Computed values

hexagonal In$_{3}$AuIr$_{2}$Y$_{3}$ (P$\bar{6}$2m); r²SCAN; permittivity at 633 nm (ε1) 0.70; permittivity at 633 nm (ε2) 17
Zn7In6 (R-3m); r²SCAN; absorption of a small sphere in water (400 to 700 nm) 5.6 μm²/μm³; absorption of a small sphere in water (700 to 1350 nm) 1.7 μm²/μm³
rhombohedral manganese aluminum (R$\bar{3}$m); r²SCAN; largest spin moment within a sphere 3.20 μB; vs measured: MnAl (τ, P4/mmm): ordered moment 1.94 μB (for Mn)
hexagonal Bi$_{2}$Sn$_{3}$PdCa$_{3}$ (P$\bar{6}$2m); r²SCAN+rVV10; reflectance (450 nm) 54 %; reflectance (550 nm) 50 %; reflectance (633 nm) 47 %; reflectance (650 nm) 46 %
CdI2 (R-3m); r²SCAN+rVV10; mean electron effective mass 0.60 m_e
francium potassium cadmium fluoride Fr2KCdF6 (Fm-3m, No. 225); HSE; theoretical least direct gap 0.44 eV
orthorhombic Sc$_{4}$TeSe$_{2}$ (Cmcm); r²SCAN; interband ε2 (0.5 eV) 73; interband ε2 (0.75 eV) 41; interband ε2 (1 eV) 27; interband ε2 (1.25 eV) 20; interband ε2 (1.5 eV) 18; interband ε2 (2 eV) 13
rhombohedral AgTi$_{2}$As$_{3}$O$_{12}$ (R$\bar{3}$c); r²SCAN; distance to the next valence band 0.00 eV
tetragonal Hg$_{3}$Tl$_{10}$Cl$_{16}$ (I4/m); HSE; theoretical least direct gap 3.34 eV; theoretical band gap with spin-orbit coupling 3.26 eV; theoretical least direct gap with spin-orbit coupling 3.28 eV
tetragonal FeCuAtO$_{6}$ (P4$_{2}$nm), Fe-57 Moessbauer spectrometry; r²SCAN; isomer shift against α-iron (Fe) 0.39 mm/s; quadrupole splitting (Fe) -0.45 mm/s; field gradient Vzz (Fe) -2.69 ×10²¹ V/m²; field gradient's asymmetry (Fe) 0.09; spin moment in atomic sphere (Fe) 3.64 μB
tetragonal AuCuTiHf (P4mm); r²SCAN; volume 17 Å³/atom
tetragonal Cu$_{2}$Yb$_{3}$O$_{4}$Br$_{2}$ (I4/mmm); r²SCAN+rVV10; states at the Fermi level 1.25 per eV per atom
DyPdGa2 (Cmcm); r²SCAN; mean Bader charge (Dy) 1.58 e; mean Bader charge (Pd) -1.13 e; mean Bader charge (Ga) -0.22 e
monoclinic Ga$_{3}$Ca$_{3}$Si (C2/m); r²SCAN; permittivity at 633 nm (ε1) 1.7; permittivity at 633 nm (ε2) 16
tetragonal UBaRbO$_{4}$ (I4mm); HSE; sizes of the largest moments within atomic spheres (U) 0.85 μB
orthorhombic yttrium borate (Cmcm); r²SCAN; hole mass (along c) 1.4 m_e; hole mass (along b) 4.3 m_e; hole mass (along a) 12 m_e
tetragonal Sn$_{4}$Zn$_{3}$AgSr$_{2}$ (P$\bar{4}$m2); r²SCAN; plasma frequency 4.29 eV; rms Fermi velocity 7.68 ×10⁵ m/s; resistivity times mean free path 22.7 ×10⁻¹⁶ Ω m²; lowest plasma frequency 2.46 eV; highest plasma frequency 4.96 eV; resistivity times mean free path along best axis 17.4 ×10⁻¹⁶ Ω m²
tetragonal ThCeO$_{4}$ (P4/mmm); r²SCAN shifted to the HSE06 gap; refractive index at long wavelengths 2.23; electronic permittivity 4.99; refractive index at 589 nm 2.33; birefringence at long wavelengths 0.002; birefringence at 589 nm 0.003; Abbe number 16
TaMnRuAl (P4mm); r²SCAN; unscreened plasma energy of free electrons 2.62 eV; lowest plasmon 21.18 eV; sunlight absorbed by an opaque piece 45 %; daylight through a 10 nm film 20 %; mean interband ε2 from 800 to 2500 nm 36
Ba3SrNi (Pm-3m); r²SCAN; mean Bader basin volume (Ba) 43.0 Å³; mean Bader basin volume (Sr) 80.7 Å³; mean Bader basin volume (Ni) 39.7 Å³
orthorhombic Zn$_{2}$AuPd$_{6}$ (Fmmm); r²SCAN; theoretical band gap 0.0 eV
Rh5PtGa4 (P4/mmm); r²SCAN; hydrostatic bulk modulus 215 GPa
SrCa4Mg2 (Cmmm); r²SCAN; elastic constant (C44) 5.6 GPa; elastic constant (C55) 7.2 GPa; elastic constant (C66) 5.1 GPa
cubic InPtPdZr (F$\bar{4}$3m); r²SCAN; permittivity at 633 nm (ε1) 4.5; permittivity at 633 nm (ε2) 10